DFT results

α-cristobalite SiO2(101) with 4.9 F per nm², ligand transfer F* + AlCl(CH3)2 → Cl* + AlF(CH3)2, which hands Cl to a top Si atom (originally bonded to 3 O and 1 F), 1.63 nm² cell by rev-vdW-DF2//r²SCAN+rVV10 (remark: not checked against measurements) → adsorption energy before reaction (negative if bound) -0.46 eV, reaction energy (from the separated reactants to the separated products) 0.24 eV
hydroxylated (111) surface of bixbyite-type In2O3, bearing 3.4 bridging OH groups per square nanometre, reaction O-H* + ZnCl2 → O-ZnCl* + HCl (first ligand exchange), surface supercell of 1.78 nm² by rev-vdW-DF2//r²SCAN+rVV10 (remark: not checked against measurements) → adsorption energy before reaction (negative if bound) -1.94 eV, reaction energy (from the separated reactants to the separated products) 0.06 eV, reaction energy (from the separated reactants to the adsorbed products, before desorption) -0.26 eV, desorption energy of the gaseous product 0.32 eV
amorphous HfO2 with 6.7×10¹⁴ F atoms/cm², ligand transfer F* + SiHCl(CH3)2 → Cl* + SiHF(CH3)2, which hands Cl to a top Hf atom (originally bonded to 5 F and 1 O), cell area 1.19 nm² by ωB97M-V//r²SCAN+rVV10 (remark: not checked against measurements; one patch of a glass that a learned potential made; the surface is metastable, as it has a lower form) → adsorption energy before reaction (negative if bound) -1.08 eV, reaction energy (from the separated reactants to the separated products) -0.16 eV, reaction energy (from the separated reactants to the adsorbed products, before desorption) -0.83 eV, desorption energy of the gaseous product 0.67 eV
Si(110) surface with each topmost Si atom bonded to one H atom, etch step (*Si)(*SiH)2SiH + HF(g) → (*Si)(*SiH)SiHF + *SiH2 (HF breaking the Si-Si chain bond), in-plane cell area of 1.25 nm² by r²SCAN+rVV10 (remark: not checked against measurements) → adsorption energy before reaction (negative if bound) -0.16 eV, reaction energy (from the separated reactants to the product) -0.22 eV